rev-vdW-DF2 predicts that adsorbed SiH2CH3 on the mixed Co/Si-terminated (100) surface of CoSi with an ethylcyclopentadienyl (EtCp) precoverage of 1.9 per nm² (in-plane cell area 1.56 nm²) has a sum of net atomic Bader charges over the adsorbate of 0.06 e, a ΔΦ_ads of -0.02 eV and a highest adsorbate normal-mode frequency (harmonic approximation) of 3009 cm⁻¹.
r²SCAN predicts that a substitutional carbon impurity at the boron site in BN (space group F-43m, cubic) (total magnetic moment 1 μB for q = 0 and 0 μB for q = -1) (remark: one charge is never the lowest (negative U)) has a mass-weighted displacement ΔQ between charge states 0 and -1 of 2.21 amu^½ Å and a peak atomic displacement for the 0/-1 charge-state pair of 0.49 Å.
HSE gives interstitial Ag in B-Nb2O5 (space group C2/c) a nearest-neighbor Ag-O distance (charge state +5) of 1.92 Å, a nearest-neighbor Ag-O distance (charge state +4) of 1.95 Å, a nearest-neighbor Ag-O distance (charge state +3) of 1.97 Å, a nearest-neighbor Ag-O distance (charge state +2) of 2.05 Å and a nearest-neighbor Ag-O distance (charge state +1) of 2.09 Å.
harmonic transition-state theory on rev-vdW-DF2 predicts that surface decomposition of CH3NH* to CH3N* + H* on the Al termination of Ni2Al3(10-11) (remark: this method missed its lab check on barriers) has a log10 k_fwd (s⁻¹) at 200 °C of -0.4, a log10 k_fwd (s⁻¹) at 300 °C of 2.1, a log10 k_fwd (s⁻¹) at 400 °C of 3.8 and a base-10 logarithm of the per-site reverse rate constant in s⁻¹ at 300 °C and unit coverages of 0.2.
HSE06 on r²SCAN geometries gives an O atom (bonded to 2 In and 2 Zn; to 1 In and 3 Zn without the defect; 2.86 Å from the defect) at an O vacancy (charge 0; the missing O was bonded to 1 In and 3 Zn; nearest metals Zn at 1.3 Å, Zn at 1.5 Å, Zn at 2.1 Å, In at 2.6 Å and In at 3.4 Å) in amorphous oxide of In and Zn in the atomic ratio 1:5 (remark: such values missed their lab check; a learned potential made the glass; includes a lasting rearrangement of the glass) a ¹⁷O quadrupolar coupling constant C_Q of 5.12 MHz.
binary-encounter-Bethe (BEB) theory on G0W0 levels//ωB97X-D3(BJ) predicts that gaseous B(O)Me (name: methyloxoboron) (remark: not checked against measurements) has a total electron-impact ionization cross section at 200 eV of 4.91 Å², a total electron-impact ionization cross section at 500 eV of 2.97 Å² and a total electron-impact ionization cross section at 1000 eV of 1.82 Å².
HSE predicts that an O atom (bonded to 3 Ga at 1.87 to 1.99 Å; 2.9 Å from the defect's centre; 3.1 Å into the β-Ga2O3 from the interface) at an O vacancy (charge +2; 3.1 Å into the β-Ga2O3 from the interface) in a stack of amorphous Al2O3 on β-Ga2O3(-201) (remark: one small model of the interface; the glass has partly ordered) has an IAO-derived net atomic charge q(O) in the ground state of -0.76 e.
r²SCAN+rVV10//rev-vdW-DF2 predicts that Al(C2H5)3* → Al(C2H5)2* + C2H5* on I-precovered (5.2 nm⁻²) Al/Sc-terminated Al3Sc(111) (in-plane cell area 1.16 nm²) (remark: the same calculation in rev-vdW-DF2 missed its lab check on clean surfaces' barriers; the saddle has no imaginary mode on a rigid slab) has an activation energy (Ea) relative to the adsorbed reactant state of 0.44 eV.
transition-state theory on r²SCAN+rVV10 gives an isolated Cu adatom on Al(111) under 1.5% biaxial compressive strain (remark: not checked against measurements; the prefactor is assumed, and may be tenfold off) an exchange rate per path with a surface atom at 25 °C of 24 s⁻¹, an exchange rate per path with a surface atom at 100 °C of 3800 s⁻¹, an exchange rate per path with a surface atom at 250 °C of 1.3e+06 s⁻¹ and an exchange rate per path with a surface atom at 400 °C of 3.1e+07 s⁻¹.
r²SCAN gives an O atom (bonded to 1 In and 3 Ga; 2.49 Å from the defect) at an O vacancy holding two H (charge 0; as two H on metals; the missing O was bonded to 1 In and 2 Ga; nearest metals Ga at 2.0 Å, Ga at 2.2 Å, In at 2.3 Å, Ga at 2.8 Å and Ga at 3.5 Å) in amorphous oxide of In and Ga in the atomic ratio 1:2 (remark: such values missed their lab check; a learned potential made the glass) a ¹⁷O quadrupolar coupling constant C_Q of 1.52 MHz and an EFG tensor asymmetry of 0.72.
r²SCAN+rVV10 predicts that the etch step NF3(g) → 2 F (each on 1 Ti) + NF (on 1 O), with the surface's Ti-O parted (NF3 breaking its N-F bond) on bare rutile TiO2(110) (1.15 nm² cell) (remark: not checked against measurements; sensitive to the slab's thickness) has a ΔE_ads before reaction (negative if bound) of -0.50 eV and a product energy with respect to the separated reactants of -3.83 eV.
ωB97M-V/C-PCM//B3LYP-D4 gives H3PO4-assisted hydrolysis of the Si–O bond in SiF3-OZr(OH)3 (zirconium silicate cluster model) in aqueous solution (associative attack at 1 molar etchant, with 3 more water molecules included explicitly) (remark: this method missed its lab check; includes the metal's uptake of water; the metal may hold too few waters; forms with a further bridge, which can be much lower, were left out) a relative Gibbs energy of the pre-reactive complex (25 °C, separated reactants as zero) of -55.8 kJ/mol, a Gibbs free energy of the first transition state (Si-O bond formation and 2 H transfers) relative to the separated reactants at 25 °C of -22.4 kJ/mol, a relative Gibbs energy of intermediate 1 (adduct, 25 °C, separated reactants = 0) of -49.6 kJ/mol, a ΔG‡(TS2, H transfer) measured from the separated reactants at 25 °C of -30.7 kJ/mol, a ΔG(IM2) relative to isolated reactants (adduct, T = 25 °C) of -40.8 kJ/mol and a Gibbs energy ΔG of the Si–O bond-breaking transition state TS3 at 25 °C referenced to infinitely separated reactants of -19.0 kJ/mol.
RPBE//r²SCAN+rVV10 predicts that the etch step (*Ge)2(*GeH)Ge• + HCl(g) → (*Ge)2(*GeH)GeCl + H(g) (the dangling bond taking Cl from HCl) on Ge(100)-(2×1), with one H on each dimer atom (1.28 nm² cell) (remark: not checked against measurements) has a ΔE_ads prior to reaction (< 0 when bound) of 0.11 eV, a ΔE_rxn with reactants and products at infinite separation of 1.07 eV, a reaction energy ΔEr (free reactants to adsorbed products, desorption excluded) of 1.13 eV and an E_des of the gaseous product of -0.06 eV.
r²SCAN+rVV10 on rev-vdW-DF2 geometries gives an ordered monolayer of the carboxylic acid C7HF5O2 (R-COOH → RCOO* + ½ H2, R = pentafluorophenyl) on pristine Pt(111) (remark: not checked against measurements; a small difference, which magnifies errors) a reaction energy per additional molecule as coverage goes from 3.00 to 3.75 nm⁻² (negative if favourable) of -1.5 eV and a reaction energy per additional molecule as coverage goes from 3.75 to 4.28 nm⁻² (negative if favourable) of -1.7 eV.
r²SCAN gives the beryllium-tellurium pair (Be(Ga)–Te(As)) in CuAu-I ordered InGaAs2 (In and Ga in alternate (001) planes (the real alloy is mostly random), charge 0, atom: Be with 3 As at 2.27 to 2.29 Å and 1 Te at 2.56 Å, part of the defect) a ground-state Bader charge of Be of 1.54 e.
r²SCAN ΔSCF gives an O atom (bonded to 2 Al at 1.72 to 1.74 Å and 1 La at 2.36 Å; bonded to the added La; 2.8 Å into the amorphous Al2O3 from the electrode's outer plane) at La on Ta's site (0.8 Å outside the electrode's outer plane) in a stack of amorphous Al2O3 layer between (001)-oriented TaN electrodes with an additional 4.8 oxygen atoms per square nanometre (remark: atoms' shifts narrowly missed their lab check; one small model of the interface; the stack has a lower, rebuilt form; includes a wider rearrangement of the stack; atoms move off their sites; the shift's zero is unsure by a few tenths of an eV) an O 1s core-level shift (CLS) referenced to the average binding energy 3 to 5.5 Å from the metal in amorphous Al2O3 with the defect absent of -0.75 eV.
ωB97M-V//ωB97X-D3(BJ) predicts that vapor-phase GeH2 insertion into a bond of SiH2Cl2 producing GeH3SiHCl2 (remark: this method missed its lab check on activation energies; a lower saddle may exist) has an enthalpic barrier at 298 K from infinitely separated reactants along the singlet reaction path of -11.6 kJ/mol.
PBEsol on r²SCAN geometries gives W migration by the vacancy mechanism in Mo3Si (space group Pm-3n) (on Mo's site, paired with a vacancy of Mo) (remark: not checked against measurements) a binding energy of the solute–vacancy pair (positive values mean binding) of 0.04 eV.
transition-state theory on PBEsol with r²SCAN+rVV10's prefactor predicts that a single Os adatom supported on a MoTe2 monolayer sheet (remark: the same calculation in r2SCAN+rVV10 missed its lab check on barriers; the adatom is metastable, as it's lower once it enters or rearranges the surface) has a surface-diffusion hop rate per path, lowest-barrier direction, 25 °C of 1.1e-13 s⁻¹, a surface-diffusion hop rate per path, lowest-barrier direction, 100 °C of 1.7e-08 s⁻¹, a surface-diffusion hop rate per path, lowest-barrier direction, 250 °C of 0.014 s⁻¹ and a surface-diffusion hop rate per path, lowest-barrier direction, 400 °C of 26 s⁻¹.
r²SCAN+rVV10 predicts that monoclinic Hf0.5Zr0.5O2 (P21/c) alloyed with Ca and W at 3.12% and 3.12% of the metal sites, respectively (zero stress, one Hf15Zr15CaWO64 special quasirandom structure (SQS)) (remark: not checked against measurements) has an energy above the polar orthorhombic phase (Pca2_1) of -33.0 meV per formula unit.
r²SCAN molecular dynamics gives the Si primary knock-on atom (PKA) in Si2N2O (sinoite structure, c < b < a, PKA bonded to 3 N and 1 O, 200-atom cell, 0 K, recoil along [0.15 0.22 -1], 48° from the nearest bond direction, impact parameter 0.8 Å to the N atom 3.1 Å ahead) a peak kinetic energy of the most energetic secondary recoil for a primary recoil of 35.7 eV of 5.3 eV, a peak kinetic energy of the most energetic secondary recoil for a primary recoil of 42.8 eV of 7.6 eV, a peak kinetic energy of the most energetic secondary recoil for a primary recoil of 51.4 eV of 10.6 eV, a peak kinetic energy of the most energetic secondary recoil for a primary recoil of 56.3 eV of 12.5 eV and a peak kinetic energy of the most energetic secondary recoil for a primary recoil of 61.6 eV of 14.6 eV.
TASK on r²SCAN geometries gives Ga-doped ZnSe (F-43m, 6.25% of Zn sites substituted, 1.4×10²¹ cm⁻³) (periodic neutral impurities, r2SCAN lattice of the undoped host, spin-orbit coupling neglected) (remark: not checked against measurements; its carriers are neither clearly free nor bound) a calculated E_LUMO − E_HOMO of the doped cell over the sampled k-points of 0.093 eV.
r²SCAN molecular dynamics gives a recoiling Mo atom in MoS2 (2H polytype, bonded to 6 S, 150-atom cell at 0 K, at r2SCAN+rVV10's lattice, kicked along [-1 0.5 0.5 0.29], 24° from pointing at a bonded neighbour, on a line that passes 1.0 Å from the S atom 2.2 Å ahead, one trajectory after a recoil of 20.6 eV) a recoil atom kinetic energy after 67.62 fs of 1.94 eV, a recoil atom kinetic energy after 102.42 fs of 1.34 eV, a recoil atom kinetic energy after 152.73 fs of 1.12 eV, a recoil atom kinetic energy after 228.21 fs of 1.84 eV, a recoil atom kinetic energy after 339.54 fs of 0.36 eV and a recoil atom kinetic energy after 509.41 fs of 0.09 eV.
G0W0@ωB97X-D3(BJ)//ωB97X-D3(BJ) gives gaseous CrO2Br (name: bromodioxochromium) (remark: not checked against measurements) a negative of the energy of occupied level 1 relative to vacuum, counted from the highest, degenerate levels grouped of 11.2 eV, a negative of the energy of occupied level 2 relative to vacuum, counted from the highest, degenerate levels grouped of 11.4 eV, a negative of the energy of occupied level 3 relative to vacuum, counted from the highest, degenerate levels grouped of 11.7 eV, a negative of the energy of occupied level 4 relative to vacuum, counted from the highest, degenerate levels grouped of 11.8 eV, a negative of the energy of occupied level 5 relative to vacuum, counted from the highest, degenerate levels grouped of 12.5 eV and a negative of the energy of occupied level 6 relative to vacuum, counted from the highest, degenerate levels grouped of 12.7 eV.